Formula & Space group & Case & Functional & Remark & Result & measured \\
\hline
magnesium cadmium zinc selenide MgCd2Zn3Se6 & P3m1 & - & DFT-r2SCAN & - & lowest q = 0 optical phonon frequency ν_opt (minus sign if imaginary) 24.06 cm^-1; average ε_∞ 6.081; directionally averaged long-wavelength refractive index 2.466 & - \\
V5Ag intermetallic & Cmmm & - & DFT-PBEsol & - & bulk modulus 184 GPa & - \\
chalcopyrite MgSiAs2 & - & biaxial ε_∥ = -1.5%, (001) plane & DFT (LDA) & without LO-TO splitting & highest phonon wavenumber at q = 0 (without LO–TO splitting) 394 cm^-1 & - \\
TlMgScI2Br4 & C2 & - & DFT-PBEsol & - & isotropic aggregate V_S 1.203 km/s; Debye temperature derived from elastic moduli 123.8 K & - \\
InAlMo2O8 & P-3m1 & -0.5% biaxial strain in the (0001) plane & DFT-r2SCAN & - & perpendicular strain ε_⊥ along the (0001) normal 0.571 % & - \\
hexagonal BN & - & under +1.5% shear between [0001] and [1-100] & G0W0+BSE & - & ground-state direct-exciton binding energy 0.847 eV; lowest bright exciton energy 6.132 eV; BSE refractive index at 589 nm 2.059 & unstrained BN (hBN, P63/mmc): exciton binding energy = 149 meV (single crystal, optical absorption and cathodoluminescence); unstrained BN (hexagonal (graphite-like), P63/mmc): refractive index = 1.8 (300 K, infrared) \\
ordered Ga0.25Al0.75N & R3m & biaxial ε_∥ = +1%, (0001) plane & BEEF-vdW & - & ΔE vs. the undeformed cell 3.016 meV per atom; mean in-plane stress (negative in compression) 4.451 GPa & - \\
Li2MgZnAs2 & P-4m2 & - & PET-OMat-S (machine-learned potential) & without LO-TO splitting & highest phonon wavenumber at q = 0 (without LO–TO splitting) 391 cm^-1 & - \\
lanthanum indium iron oxide La2InFeO6 & R-3 & lattice parameters set to La2GaFeO6 values & DFT-PBEsol & doubtful; without LO-TO splitting & highest phonon wavenumber at q = 0 (without LO–TO splitting) 712 cm^-1 & - \\
mercury sulfide HgS & P42/mnm & - & DFT-PBEsol & - & ω_max(Γ) of the simulation cell 294.9 cm^-1 & - \\
PtAu3 intermetallic & P4/mmm & - & DFT-r2SCAN & - & volume per atom 16.9 Å3/atom & - \\
SrMgCdN2 & I4mm & - & DFT-HSE06 & - & calculated bandgap energy 0.73 eV & - \\